DFT results

compound & system & theory & remark & result \\
\hline
W(110)-(2×1)-O (0.5 ML, threefold hollow sites) & reaction Hf(NMe2)4 → C8H23HfN4* + H* (by C-H scission, on the surface's metal atoms; Hf(NMe2)4 = tetrakis(dimethylamido)hafnium) at a full inhibitor layer of aniline (bound by aniline → C6H6N* + ½ H2; 3.5 per nm²), cell footprint 1.70 nm² & rev-vdW-DF2//r2SCAN+rVV10 & not checked against measurements; a product has no bond to the surface, and might desorb & reaction energy from the separated reactants to the adsorbed products 0.11 eV \\
methylated amorphous SiO2 (a model of SiOCH), with 2.8 Si-CH3 and 1.4 OH per nm², carrying the product of O-H* + Mo(PhEt)2 → O-Mo(PhEt)(PhEt·H)* & reaction Mo(PhEt)(PhEt·H)* + H2 → MoH(PhEt)* + PhEt·H2, 10 Pa gas pressure, 1.45 nm² cell & transition-state theory on optB88-vdW//r2SCAN+rVV10 & not checked against measurements; a lower path may exist; one patch of a glass that a learned potential made; the precursor's own reaction is doubtful; the slab may have a lower form & common logarithm of the net per-site reaction rate in s⁻¹ at 150 °C, competition from other reactions ignored -8.5; common logarithm of the net per-site reaction rate in s⁻¹ at 250 °C, competition from other reactions ignored -6.4; common logarithm of the net per-site reaction rate in s⁻¹ at 350 °C, competition from other reactions ignored -5.0; common logarithm of the net per-site reaction rate in s⁻¹ at 450 °C, competition from other reactions ignored -4.0 \\
amorphous HfO$_2$ surface with an OH density of 6.7 nm⁻² & tetrakis(dimethylamido)hafnium adsorbed on a full inhibitor layer of phenylphosphonic acid (bound by PhPO3H2 + OH* → PC6H5O3* + H* + H2O; 3.3 per nm²), cell footprint 1.19 nm² & transition-state theory on r2SCAN+rVV10 & not checked against measurements; one patch of a glass that a learned potential made; with estimated vibrations & Arrhenius E$_{des}$ for intact molecular desorption at 250 °C 0.90 eV; log10 of the desorption prefactor of the molecularly adsorbed species in s⁻¹ at 250 °C 19.1; log10(k$_{des}$/s⁻¹) for molecular desorption at 150 °C 8.3; log10(k$_{des}$/s⁻¹) for molecular desorption at 250 °C 10.4; log10(k$_{des}$/s⁻¹) for molecular desorption at 350 °C 11.8 \\
bare ruthenium(0001) & reaction C6H18NSi2* + H2 → SiMe3(NHSiMe3) + H* at a full inhibitor layer of hexamethyldisilazane (bound by SiMe3(NHSiMe3) → Si2C6H18N* + ½ H2; 1.9 per nm²), cell footprint 1.57 nm² & RPBE//r2SCAN+rVV10 & r2SCAN+rVV10 missed its lab check on layers' densities and losses & reaction energy from the separated reactants to the adsorbed products -0.80 eV; E(separated products) − E(separated reactants) -1.81 eV; energy cost of desorbing the volatile by-product -1.01 eV \\